wurtzite AlN in P63mc, Ti on Al's site next to Zr on Al's site, charge -1, spin 1/2, about Cs symmetry, nucleus: Al with 4 N at 1.87 to 1.88 Å, 2.83 Å from the atom with the most spin, mean of 2 alike | PBEsol on HSE06 geometries (remark: the ground state is unsure; the isotropic part lacks core polarization) | isotropic hyperfine parameter a for ²⁷Al: 12.8 MHz | ²⁷Al anisotropic hyperfine constant b (A∥ = a + 2b): 1.32 MHz